{"formula": "ScAl2InN4", "sg": "Cmmm", "xc": "SevenNet-l3i5 (machine-learned potential)", "remark": "doubtful: the cell and its end members may not have kept one structure", "mixing energy relative to Sc3InN4 and Al3InN4 in the Cmmm structure [meV atom⁻¹]": 104.7}